Calculated properties

Compound & Space group & System & Theory & Remark & Result \\
\hline
InMe3 adsorbed on fluorinated α-Al2O3(0001), with 5.1 terminal F and 5.1 bridging F per nm² & - & adsorbed as the whole molecule, 0.73 per square nanometre & r²SCAN+rVV10 & partly dissociated, with a bond stretched by over 18%; at best metastable, as a reacted form is lower in r2SCAN+rVV10; a bond of the surface opens & net Bader charge on the adsorbate 0.14 e; vacuum level shift on adsorption -2.03 eV \\
tetragonal La:HfO$_{2}$ (space group P42/nmc) with 12.5% La on the cation sublattice, 3.12% compensating vacancies on the O sublattice and sequential dopant filling of adjacent cation layers perpendicular to the polar phase's c axis & - & variable-cell relaxation to zero stress, Hf$_{28}$La$_{4}$O$_{62}$ supercell & HSE06 on r²SCAN+rVV10 geometries & the same calculation in r2SCAN+rVV10 missed its lab check; the polar phase is strongly distorted; the tetragonal cell is distorted, and is tetragonal only on average & energy relative to the polar Pca21 phase -28.0 meV per formula unit \\
MoC & P-6m2 & Ag migration by the vacancy mechanism, on Mo's site, paired with a vacancy of Mo, rich limits set by the pure elements or spontaneous vacancies, ignoring other compounds & PBEsol on r²SCAN geometries & the same calculation in r2SCAN missed its lab check; diffusion in real samples may be far faster & activation energy of diffusion with equilibrium vacancies (Mo-rich) 8.81 eV; activation energy of diffusion with equilibrium vacancies (C-rich) 8.36 eV \\
glassy Ga$_{2}$O$_{3}$ & - & O atom (neighbours Ga at 1.80 Å (which has 4 O), Ga at 1.83 Å (4 O), Ga at 1.92 Å (5 O)), no defects, quench #5 & r²SCAN ΔSCF & not checked against measurements; a learned potential made the glass & core-level O 1s binding-energy shift (relative to its element's mean in the defect-free film) 0.47 eV \\